Simulation summary

Formula & System & Theory & Remark & Result \\
\hline
bare Ta(110) slab & Mo atom (in F4Mo; bonded to 4 F, and to 2 Ta of the surface) of reacted MoF6 (split into F4Mo (on Ta) and 2 × F (on Ta)), coverage 0.81 per nm² & r2SCAN ΔSCF on r2SCAN+rVV10 geometries & not checked against measurements; other products may be lower; less sure for a transition metal in a compound & EB(Mo 3d5/2) + Φ(adsorbate-free surface) − EB(Mo 3d5/2 of Mo bonded to 6 F in gas-phase MoF6) -10.57 eV; initial-state Mo 3d5/2 binding energy shift (vs. Mo bound to 6 F in gaseous MoF6, work function of the adsorbate-free surface added) -5.98 eV; final-state (FS) term of the Mo 3d5/2 CLS (ref. Mo bound to 6 F in MoF6 gas, adsorbate-free surface WF added) -4.59 eV \\
Si-Cl scission by OH⁻ (aq., Si(SiH3)3-Cl cluster for post-halogen-etch Si) & 6 further explicit waters, etchant at 1 mol/L, direct path with no adduct & ωB97M-V/SMD//B3LYP-D4 & this method missed its lab check & Gibbs free energy of the reactant complex relative to the separated reactants at 25 °C 23.7 kJ mol⁻¹; G(product complex) − G(separated reactants) at 25 °C -76.8 kJ mol⁻¹ \\
Ta54Si36N10 in the amorphous state & melt-quenched, atoms at rest & LDA + Kubo-Greenwood on PBEsol geometries & the same calculation in r2SCAN missed its lab check on glasses; quenched so fast that a real film may be bonded otherwise; a learned potential made the glass & residual resistivity 179 uOhm cm \\
amorphous InGaZnO4 with 6.9 OH per nm² & N atom (bonded to 2 C and Ga) of intact adsorbed Ga(NMe2)3, coverage 0.86 per nm² & r2SCAN on r2SCAN+rVV10 geometries & one small patch, and a learned potential made the glass; the surface is metastable, as it has a lower form; a bond of the surface opens & atoms-in-molecules (AIM) charge on N in the ground state -1.27 e; Bader atomic charge q(N) in the core-hole final state, hole charge counted -1.18 e; increase in the adsorbate's Bader electron population with the core hole (an overestimate of the charge transfer) 0.16 \\
free-standing α-Ga2O3 in the corundum structure (R-3c, (10-10) slab, thickness = 10 cation layers) & indexed on a 5.0 × 5.0 × 13.4 Å cell, with 3 H2O taken up on each face per 67 Å² cell & r2SCAN+rVV10 & not checked against measurements & cation layer 1 effective coordination number (layers numbered from the surface, mean of top and bottom) 4.9; cation layer 2 effective coordination number (layers numbered from the surface, mean of top and bottom) 5.4; cation layer 3 effective coordination number (layers numbered from the surface, mean of top and bottom) 5.5; cation layer 4 effective coordination number (layers numbered from the surface, mean of top and bottom) 5.7; cation layer 5 effective coordination number (layers numbered from the surface, mean of top and bottom) 5.7 \\
reaction SiCH3* → CH3* + Si* on Mo/Si-terminated tetragonal MoSi2(110) & - & harmonic transition-state theory on r2SCAN+rVV10//rev-vdW-DF2 & the same calculation in rev-vdW-DF2 missed its lab check on barriers & log10 of the forward rate coefficient in s⁻¹ at 200 °C -0.6; log10 of the forward rate coefficient in s⁻¹ at 300 °C 1.7; log10 of the forward rate coefficient in s⁻¹ at 400 °C 3.2; log₁₀(k_−1/s⁻¹), reverse step, per site with θ = 1 for each reacting adsorbate, T = 300 °C 7.4 \\
breaking of the Ta-O bond in a cluster model of Ta2O5, TaO(OH)2-OTaO(OH)2, on reaction with OH⁻ in the aqueous phase & 6 further explicit waters, etchant at 1 mol/L, hydrolysis & B3LYP-D4/C-PCM & this method missed its lab check; the metal has fewer neighbors than in many solids, so may react far more easily than its film; the metal may hold too few waters; ωB97M-V's barriers on metals are below measured ones; forms with a further bridge, which can be much lower, were left out & G(top) − G(bottom) at 25 °C for the two points that set the ωB97M-V barrier 52.4 kJ mol⁻¹ \\
O vacancy with 2 H added, near the interface between amorphous SiO2 and the amorphous InGaZnO4 beneath it (model 2) & 5.7 Å into the amorphous SiO2 from interface 2 & DFT (r2SCAN) & one site in one model; includes a wider rearrangement of the stack; not checked against measurements & energy released on binding 2 free H atoms at constant charge +2 2.90 eV; total energy gain from adding 2 free H atoms, with the Fermi level at the bottom of the conduction band of amorphous InGaZnO4 4.73 eV \\